Calculated properties

With HSE06 hybrid DFT, we obtain for BeTe (space group No. 216) (carriers: electrons) a HSE06 conduction-band effective mass in the light-mass direction of 0.37 m_e, a HSE06 electron effective mass along the heaviest direction of 0.37 m_e, an assured DOS mass m<sub>d</sub>* for electrons from HSE06 of 1.01 m_e, an electron complexity factor (HSE06) of 4.5, an assured electron Fermi-surface complexity factor N<sub>v</sub>*K* at the HSE06 level of 4.5 and a smallest HSE06 direct gap between the first and second conduction bands near the band edge of 0.69 eV.
Calculations on CuIn<sub>3</sub>Sb<sub>2</sub>Te<sub>2</sub> (space group No. 115) with r2SCAN meta-GGA (remark: no self-trapped carrier was found) yield a self-trapping energy for holes of 0.00 eV.
With r2SCAN meta-GGA, we obtain for Hf2GeP (space group P63/mmc) a total magnetic moment per atom of 0.00 μB per atom.
With r2SCAN meta-GGA, we obtain for the (100) surface of Ca3Pd2Cu (space group Pnma) an electron work function of 2.63 eV.
With r²SCAN+rVV10, we obtain for ZrMoO4 (space group I41/amd) a total magnetic moment per atom of 0.00 μB per atom.
Calculations on a (11-2)-oriented surface of CuP<sub>2</sub> (space group No. 14) with r2SCAN meta-GGA yield a γ<sub>surf</sub> of 0.76 J/m².
Calculations on Pb<sub>2</sub>SiS<sub>6</sub> (space group No. 72) with r²SCAN+rVV10 yield a theoretical energy band gap of 0.98 eV.
Calculations on HfRuSb (space group No. 216) with r2SCAN meta-GGA yield a calculated density of 10.75 g/cm^3, a decomposition energy (negative if stable) of 58 meV per atom, an atomization energy per atom of 5.67 eV atom⁻¹ and a density of states at the Fermi energy of 1.12 per eV per atom.